GGA-PBEsol gives Au2O4Sc (No. 88) (remark: doubtful: a missing or small moment may come from starting with too little spin, or none) a DOS near E_F (about ±0.4 eV) of 0.515 states/eV per atom.
vdW-DF-cx gives Ir3NiSi2 (Ibam) a DOS near E_F (about ±0.4 eV) of 0.669 states/eV per atom.